SrGa2H6 (R3m, #160), constrained to the RaGa2H6 lattice
functional: rVV10
calculated lowest direct bandgap: 1.824 eV

HfCoNiSi2 (I-4m2)
functional: DFT (PBEsol)
remark: without LO-TO splitting
ω_max(Γ): 510 cm-1

IrAgCu2 (P2/m, #10)
functional: DFT (PBEsol)
density of states within about 0.2 eV of the Fermi energy: 0.702 states/eV per atom
mean magnitude of the group velocity on the Fermi surface: 3.899 10⁵ m/s
Hill shear modulus: 65.64 GPa
VRH Young's modulus: 177.3 GPa
direction-averaged Drude plasma frequency: 5.882 eV
(ρλ)_avg over directions: 8.402 10⁻¹⁶ Ω m²

Ba2LaFeO6 (Fm-3m)
functional: HSE06 hybrid DFT
remark: not the ground state; without LO-TO splitting
ω_max(Γ): 702 cm-1

Y2ZnAl (Imm2, #44)
functional: PET-OMAD-S (machine-learned potential)
B_0: 58 GPa

AlB2P3 (P3m1, #156), under an applied pressure of 4 GPa
functional: PET-OMAD-S (machine-learned potential)
lowest optical phonon frequency at Γ (imaginary shown as negative): 106.7 cm-1

Si2CN4 (Aea2, #41)
functional: r2SCAN meta-GGA
remark: without LO-TO splitting
ω_max(Γ): 2336 cm-1

Sr3Ti2ZrO9 (P-3m1, #164), (0001) in-plane biaxial strain of -2.4%
functional: DFT (PBEsol)
remark: without LO-TO splitting
ω_max(Γ): 884 cm-1